heavily doped CdTe (F-43m) with 6.25% substitution of Te by N ([N] = 9.0×10²⁰ cm⁻³), neutral dopant repeated periodically, cell clamped at the dopant-free r2SCAN+rVV10 lattice, SO coupling ignored by TASK on r²SCAN geometries (remark: the same calculation in HSE06 missed its lab check) => calculated Eg(doped) − Eg(undoped), taken between host-like band edges -0.399 eV
SiC (space group P63mc), O on Si's site at the quadruple Shockley stacking fault (4,4) on (0001), 4H polytype, Zhdanov numbers counted towards the Si face, charge 0 by r²SCAN (VASP) (remark: not checked against measurements) => E_seg (site nearest the SF plane vs. bulk h site, negative = bound) -0.009 eV
amorphous Al2O3 capped with amorphous ZrO2, O atom (bonded to 3 Zr at 1.96 to 2.27 Å; 1.7 Å from the defect's centre; 0.5 Å into the amorphous ZrO2 from the interface) at an O vacancy (charge +2; 0.9 Å into the amorphous Al2O3 from the interface) in a stack by PBEsol ΔSCF on HSE06 geometries (remark: atoms' shifts narrowly missed their lab check; one small model of the interface; includes a wider rearrangement of the stack; atoms move off their sites) => O 1s chemical shift from the average binding energy in the bulk-like region of the amorphous ZrO2 in the absence of the defect 0.33 eV, initial-state part of ΔEB(O 1s) w.r.t. the mean EB of interior sites in amorphous ZrO2 with the defect absent 0.24 eV, screening contribution to the O 1s binding-energy shift with respect to the average inside the a-ZrO2 without the defect 0.09 eV
pristine Mo(110), C atom (in CO; bonded to O, and to 3 Mo of the surface) of the adsorbed product of the step CCTBA → CO* + C11H10Co2O5* (CCTBA dissociates at its Co-C bond), adsorbed at an areal density of 0.89/nm² by RPBE ΔSCF on r²SCAN+rVV10 geometries (remark: its lab check passed, but had no case like this; the product may have lower forms) => BE(C 1s) relative to the Fermi edge with single-line experimental calibration 284.53 eV